YbNiIn4 [Cmcm] / r2SCAN meta-GGA / zz component of the Ni electric-field-gradient tensor in its principal axis system: -1.12 ×10²¹ V/m² / η_Q(Ni): 0.72 / Ni NQCC (absolute value): 4.40 MHz / frequency of the uppermost Ni NQR line: 2.38 MHz
Mg2Zn7 [#166] / r2SCAN meta-GGA / Im ε_inter at ħω = 0.5 eV: 143 / Im ε_inter at ħω = 0.75 eV: 86 / Im ε_inter at ħω = 1 eV: 65 / Im ε_inter at ħω = 1.25 eV: 54 / Im ε_inter at ħω = 1.5 eV: 46 / Im ε_inter at ħω = 2 eV: 28
K2TiBr2Cl4 [I4/mmm] / r2SCAN+rVV10 / hole effective mass in the ab plane: 2.5 m0 / hole effective mass along the c axis: 0.83 m0
Na2CeUSe4 [P2/m] / r2SCAN+rVV10 / hole effective mass along the a axis: 2.8 m0 / m_h* along b: 5.6 m0